With r2SCAN on r2SCAN+rVV10 geometries, we obtain for a surface Hf atom (bonded to 6 O, and to F of the adsorbate; 1.6 Å below the adsorbate-free surface's top heavy atom) beside reacted HF (split into F (on Hf) and H (on N)) on aminated (001)-oriented monoclinic HfO$_2$ with surface densities of 3.8 nm⁻² for bridging NH$_2$ and 3.8 nm⁻² for bridging OH (coverage 0.95 × 10¹⁴ cm⁻²) (remark: the surface is metastable, as it has a lower form; other products may be lower) a ground-state QTAIM charge of Hf of 2.66 e and a QTAIM charge of Hf in the presence of the core hole, including the hole's charge of 2.81 e.
Calculations on a Hf atom (bonded to 6 O at 1.96 to 2.61 Å; 2.8 Å from the defect's centre; 2.8 Å into the monoclinic HfO2(010) from the electrode's outer plane) at an O vacancy (3.9 Å into the monoclinic HfO2(010) from the electrode's outer plane) in a stack of m-HfO$_2$(010) between two W(110) contacts (5.6 extra O/nm²) with r2SCAN meta-GGA (remark: one small model of the interface; includes a wider rearrangement of the stack) yield a ground-state QTAIM charge of Hf of 2.55 e and a number of electrons gained by the core-ionized atom in bands within ~1 eV of E$_F$ of 0.41.
Calculations on a Hf atom (bonded to 2 H and 12 C) of intact adsorbed HfCp2Me2 on dried a-SiO$_2$ with strained, exposed Si atoms and 1.4 free OH groups per nm² (coverage 0.69 × 10¹⁴ cm⁻²) with r2SCAN on r2SCAN+rVV10 geometries (remark: one small patch, and a learned potential made the glass; the surface is metastable, as it has a lower form; partly dissociated, with a bond stretched by over 18%; at best metastable, as a reacted form is lower) yield a ground-state QTAIM charge of Hf of 2.11 e, a QTAIM charge of Hf in the presence of the core hole, including the hole's charge of 1.97 e and a gain in QTAIM electron population of the adsorbate due to the core hole (exaggerates the charge transfer) of 0.11.
Calculations on a Hf atom (in Cl2Hf; bonded to 2 Cl, and to 3 O of the surface) of the adsorbed product of the step O-H* + O-HfCl3* → (O)2HfCl2* + HCl (earlier: HfCl4 binds at O-H and loses Cl as HCl) on hydroxylated alpha-phase Al$_2$O$_3$ (0001) with 15.3 × 10¹⁴ bridging OH groups per cm² (coverage 0.73 × 10¹⁴ cm⁻²) with r2SCAN on r2SCAN+rVV10 geometries (remark: the product may have lower forms) yield a ground-state QTAIM charge of Hf of 2.52 e, a QTAIM charge of Hf in the presence of the core hole, including the hole's charge of 2.62 e and a gain in QTAIM electron population of the adsorbate due to the core hole (exaggerates the charge transfer) of 0.55.
With r2SCAN meta-GGA, we obtain for Hf interstitial in a-Ru$_{37}$Ta$_{37}$N$_{26}$ (starting positions at the largest voids, after relaxation, mean over sites) (remark: a learned potential made the glass) a QTAIM charge of Hf at the saddle point of the hop with the smallest migration barrier of 1.78 e, a Bader atomic volume of Hf at the saddle point of the lowest-barrier jump of 12.5 Å³, a Hf magnetic moment at the saddle point of the easiest hop of 0 μ_B and a distance from Hf to its nearest atom at the easiest hop's saddle of 2.09 angstrom.
Calculations on Hf single atom + V_Se(top) + V_Se(bottom), nearest pair, in free-standing 1T-HfSe$_2$ monolayer (at its adsorption site) with r2SCAN+rVV10 yield a Hf Bader charge of 0.56 e, a nearest-neighbour Hf–Se distance of 2.57 angstrom and a d(Hf-Hf)_min of 2.91 angstrom.
Calculations on Hf interstitial in a-Ta$_{50}$N$_{32}$O$_{18}$ (starting positions at the largest voids, after relaxation, mean over sites) with r2SCAN meta-GGA (remark: a learned potential made the glass) yield a Bader charge of Hf at rest of 2.08 e, a volume assigned to hafnium at rest by Bader partitioning of the charge density of 12.2 Å³, a magnetic moment of Hf at its equilibrium site of 0 μ_B and a shortest interatomic distance from Hf after relaxation of 2.06 angstrom.
With r2SCAN on r2SCAN+rVV10 geometries, we obtain for a Hf atom (bonded to 4 N, and to N of the surface) of intact adsorbed Hf(NMe2)4 on AlN(10-10) with 1 ML of NH$_2$ on Al and 1 ML of H on N (1 ML = one per top-layer atom of that element) (coverage 1.08 × 10¹⁴ cm⁻²) a ground-state QTAIM charge of Hf of 2.36 e, a QTAIM charge of Hf in the presence of the core hole, including the hole's charge of 2.35 e and a gain in QTAIM electron population of the adsorbate due to the core hole (exaggerates the charge transfer) of 0.13.
Calculations on a Hf atom (in C8H25HfN4; bonded to 4 N, and to 2 F of the surface) of reacted Hf(NMe2)4 (turned into C8H25HfN4 (with H from the slab, on F)) on GaN(10-10), with one F on each top Ga and one H on each top N (coverage 1.01 per nm²) with r2SCAN on r2SCAN+rVV10 geometries (remark: other products may be lower) yield a ground-state QTAIM charge of Hf of 2.47 e, a QTAIM charge of Hf in the presence of the core hole, including the hole's charge of 2.50 e and a gain in QTAIM electron population of the adsorbate due to the core hole (exaggerates the charge transfer) of 0.14.
Calculations on vacancy-mediated migration of hafnium in niobium diboride [P6/mmm, No. 191] (substituting for Nb, as a complex with a vacant Nb site) with r2SCAN meta-GGA yield a Bader charge of Hf in the lowest-energy configuration of 1.73 e, a local magnetic moment on Hf in the most stable configuration of 0 μ_B, a defect relaxation volume in the ground state of -2.8 Å³, a d$_{min}$(Hf-B) in the lowest-energy configuration of 2.45 angstrom and a d$_{min}$(Hf-Nb) in the lowest-energy configuration of 3.11 angstrom.
Calculations on a Hf atom (in C11H25HfN3; bonded to 3 N and 5 C, and to O of the surface) of reacted HfCp(NMe2)3 (turned into C11H25HfN3 (with H2 from the slab, on O)) on OH-terminated β-Ga$_2$O$_3$(010) with 5.8 terminal and 5.8 bridging hydroxyls per nm² (coverage 0.73 × 10¹⁴ cm⁻²) with r2SCAN on r2SCAN+rVV10 geometries (remark: other products may be lower) yield a ground-state QTAIM charge of Hf of 2.37 e, a QTAIM charge of Hf in the presence of the core hole, including the hole's charge of 2.34 e and a gain in QTAIM electron population of the adsorbate due to the core hole (exaggerates the charge transfer) of 0.25.
Calculations on hafnium substituting for silicon (HfSi) in titanium silicocarbide [P6$_3$/mmc, No. 194] with r2SCAN meta-GGA yield a net Bader charge of hafnium of 0.36 e, a local magnetic moment on Hf of 0.18 μ_B, a defect relaxation volume of 7.5 Å³, a shortest Hf-Ti interatomic distance of 2.77 angstrom and a shortest Hf-Si interatomic distance of 2.95 angstrom.
With r2SCAN on r2SCAN+rVV10 geometries, we obtain for a Hf atom (bonded to 3 N and 5 C) of intact adsorbed HfCp(NMe2)3 on clean NiSi(010) slab (Miller indices referred to the Pnma cell with b shortest) (coverage 0.44 × 10¹⁴ cm⁻²) (remark: the thin slab distorts; the surface is metastable, as it has a lower form) a ground-state QTAIM charge of Hf of 2.22 e, a QTAIM charge of Hf in the presence of the core hole, including the hole's charge of 2.00 e and a gain in QTAIM electron population of the adsorbate due to the core hole (exaggerates the charge transfer) of 0.86.
With r2SCAN meta-GGA, we obtain for a phosphorus–titanium defect pair (PSi–TiHf) in hafnium orthosilicate [I4$_1$/amd, No. 141] (q = +1) a net atomic charge from Bader analysis for one Hf atom 4.6 Å from the center of the defect of 2.74 e and a 2-atom average of the O net atomic charge (Bader) at 4.6 Å from the defect center of -1.48 e.